| Formula | Symmetry | System | Functional | Remark | Result |
|---|---|---|---|---|---|
| Ba₄BiP (barium bismuth phosphide) | P4/mmm, tetragonal | Bi_Ba⁰ center, 24-atom supercell | r2SCAN+rVV10 | - | D(E) averaged from about 0.4 eV below to about 0.4 eV above EF 0.509 states/eV per atom |
| Nb2Au | Fmmm | - | vdW-DF-cx | - | D(E) averaged from about 0.4 eV below to about 0.4 eV above EF 0.676 states/eV per atom |
| Mg-Co compound Mg₄Co | I4/m, tetragonal | Li_Mg center, 1-in-20 replacement | HSE06 hybrid DFT | - | D(E) averaged from about 0.4 eV below to about 0.4 eV above EF 0.289 states/eV per atom |
| TiMo₂W₃PtAl | P1, triclinic | - | DFT (PBEsol) | - | D(E) averaged from about 0.4 eV below to about 0.4 eV above EF 0.897 states/eV per atom; arithmetic mean of the Voigt and Reuss shear moduli 111.4 GPa; modulus of elasticity (Hill average) 291.9 GPa; highest zone-center phonon frequency of the computed cell 346.3 1/cm; TiMo₅PtAl–TiW₅PtAl mixing energy (Pmm2 endmembers as reference) 1.520 meV/atom; VRH Poisson's ratio 0.310 |
| La₈Sb₅Te | I4̄, tetragonal | - | vdW-DF3-opt2 | - | D(E) averaged from about 0.4 eV below to about 0.4 eV above EF 0.940 states/eV per atom |
| Ca-Pd-Sn compound CaPd₁₂Sn₃ | P4/mmm, tetragonal | - | optB88-vdW | - | D(E) averaged from about 0.4 eV below to about 0.4 eV above EF 0.520 states/eV per atom |
| Y-Ir-Ga compound Y₂Ir₃Ga | R3̄m, rhombohedral | Zn_Ga center, 1-in-4 replacement | HSE12s+SOC | - | D(E) averaged from about 0.4 eV below to about 0.4 eV above EF 0.522 states/eV per atom |
| ZrWMo₂S₈ (zirconium tungsten molybdenum sulfide) | P6̄m2, hexagonal | - | OFR2 | - | D(E) averaged from about 0.4 eV below to about 0.4 eV above EF 0.142 states/eV per atom |
| L10 AuCu | P4/mmm | Ge substituting for Au, 6.25% Ge | HSE06 hybrid DFT | doubtful: it relaxed to a cell whose proportions differ from the given one's by over 8% | D(E) averaged from about 0.4 eV below to about 0.4 eV above EF 0.232 states/eV per atom |
| Ti₃WAl₂C₂ (titanium tungsten aluminum carbide) | P3m1, trigonal | Ag_Ti center (site 2 of 3), 1-in-12 replacement | BEEF-vdW | - | D(E) averaged from about 0.4 eV below to about 0.4 eV above EF 0.470 states/eV per atom |
| Bi2Te3-type diindium tritelluride | - | - | DFT-LDA | - | D(E) averaged from about 0.4 eV below to about 0.4 eV above EF 0.371 states/eV per atom |
| Mg₂Pt₄AlSi₃ (magnesium platinum aluminum silicide) | P4̄m2, tetragonal | Si_Mg⁰ center, 40-atom supercell | HSE06 hybrid DFT | - | D(E) averaged from about 0.4 eV below to about 0.4 eV above EF 0.329 states/eV per atom |